CsNiUS₃ in Cmcm by r²SCAN+rVV10 -> Ni-3d N(EF) per eV per Ni atom 0.38, U-6d N(EF) per eV per U atom 0.078, U-5f N(EF) per eV per U atom 0.91, S-3p N(EF) per eV per S atom 0.058
Ag₃HfCl₈ in C222 by r²SCAN+rVV10 -> Ag-4d N(EF) per eV per Ag atom 0.63, Hf-5d N(EF) per eV per Hf atom 0.039, Cl-3p N(EF) per eV per Cl atom 0.29
LaYInSn in Amm2 by r2SCAN -> Sn-5p N(EF) per eV per Sn atom 0.15
ScZrIrAg in F4̄3m by r2SCAN -> Sc-3d N(EF) per eV per Sc atom 0.59, Zr-4d N(EF) per eV per Zr atom 1.24, Ir-5d N(EF) per eV per Ir atom 0.49, Ag-4d N(EF) per eV per Ag atom 0.11
Sc₂Rh₃Ge₅ in Cmc2₁ by r2SCAN -> Sc-3d N(EF) per eV per Sc atom 0.44, Rh-4d N(EF) per eV per Rh atom 0.35, Ge-4s N(EF) per eV per Ge atom 0.034, Ge-4p N(EF) per eV per Ge atom 0.25
Pd₅Se in C2/m by r2SCAN -> Pd-4d N(EF) per eV per Pd atom 0.76, Se-4p N(EF) per eV per Se atom 0.60
Ta₆CrMn₅ in Cmmm by r2SCAN -> Ta-5d N(EF) per eV per Ta atom 0.14, Cr-3d N(EF) per eV per Cr atom 1.18, Mn-3d N(EF) per eV per Mn atom 0.57
ordered SrIn₀.₅Ga₁.₅ in Cm by r2SCAN -> Sr-4d N(EF) per eV per Sr atom 0.14, In-5s N(EF) per eV per In atom 0.024, In-5p N(EF) per eV per In atom 0.14, Ga-4s N(EF) per eV per Ga atom 0.039, Ga-4p N(EF) per eV per Ga atom 0.15